First-principles data

crystal & case & method & remark & result \\
\hline
reaction Mo(C6H6)2* → Mo(cyclo[CCHCHCHCHCH])(C6H6)* + H* on Si-terminated tetragonal MoSi2(112) precovered with 15.7 Si per nm² & 1.65 nm² cell & RPBE//rev-vdW-DF2 & the surface itself rearranges; the layer rearranges into a lower form than its reference; the search may have missed a lower arrangement of the layer; the layer is metastable; the barrier may be too low, as DFT didn't follow the whole path; no saddle, as the path falls straight to the products & energy of the proposed path's top above the adsorbed reactant 0.25 eV; energy of the proposed path's top relative to the gas-phase reactant 0.15 eV \\
SiH$_{4}$* → SiH$_{3}$* + H* on Mo(110) precovered with 8.9 Cl/nm² & 1.12 nm² cell & rev-vdW-DF2 & this method missed its lab check on clean surfaces' barriers; an adsorbed state may be short-lived; it may split as it lands; the layer rearranges into a higher form than its reference, and a lower one may exist; the barrier may be far too high, as the top wasn't joined to the reactant; getting through the layer probably has a higher barrier; no saddle, as the path falls straight to the products & energy of the proposed path's top above the adsorbed reactant 0.39 eV \\
the reaction Rh(PF3)* → Rh* + PF3* on Rh(111) precovered with 3.0 PF3 per nm² & 1.01 nm² cell & rev-vdW-DF2 & this method missed its lab check on clean surfaces' barriers; the layer rearranges into a higher form than its reference, and a lower one may exist; no saddle, and the path may rise further & energy of the proposed path's top above the adsorbed reactant 0.37 eV; energy of the proposed path's top above the separately adsorbed products 0.48 eV \\
*SiH$_{3}$SiHSiH$_{3}$ → *SiH$_{3}$SiH + *SiH$_{3}$ on the Si-terminated (112) facet of tetragonal-phase WSi$_{2}$ & - & RPBE//rev-vdW-DF2 & no saddle, as the path falls straight to the products & energy of the proposed path's top above the adsorbed reactant 0.58 eV \\